| crystal | functional | remark | energy of reaction with all species adsorbed separately [eV] |
|---|---|---|---|
| the reaction SiH2N(CH3)2* → N(CH3)2* + SiH2* on Si-terminated C54-TiSi2(111) | rev-vdW-DF2 | not checked against measurements | 0.28 |